First-principles data

| Compound | Space group | Case | observed | Method | Remark | Electron effective mass [mₑ] |
|---|---|---|---|---|---|---|
| ZnGaF5 | Immm | uniaxially strained by +3% along [100] | - | r2SCAN meta-GGA | - | 0.45 |
| UCdO4 | R-3m | (0001) biaxial strain, ε = +3% | - | HSE06 hybrid DFT | doubtful | 3.43 |
| InGa4AlN6 | P3 | - | - | DFT-LDA | - | 0.18 |
| In7GaSe4S4 | P3m1 | under 2 GPa pressure | - | rev-vdW-DF2 | - | 0.10 |
| PbP2O6 | P-31m | at 7.5 GPa | - | DFT-LDA | - | 0.80 |
| RbNaMnH6 | F-43m | keeping the KNaMnH6 lattice | - | DFT (PBEsol) | - | 2.10 |
| SrTaH7 | P21/m | under 9 GPa pressure | - | DFT (PBEsol) | doubtful: two programs disagree under PBEsol | 1.30 |
| YCrO3 | Pnma | uniaxially strained by -0.8% along [100] | - | vdW-DF | not the ground state; doubtful: the result may have an error that comes from the set-up or the analysis | 1.90 |
| Sr4Ga6O12S | I-43m | (001) biaxial strain, ε = +1.5% | - | r2SCAN meta-GGA | - | 0.41 |
| Na3BiAs6Se12 | P-3 | - | - | r²SCAN+rVV10 | - | 0.31 |
| CsGeSbCl6 | P312 | - | - | DFT (PBEsol) | - | 0.80 |
| hexagonal close-packed Ar | - | - | Ar (solid, Fm-3m): electron mass 0.5 m_e (from Wannier series of Xe impurity, impurity exciton spectra) | rVV10 | - | 0.54 |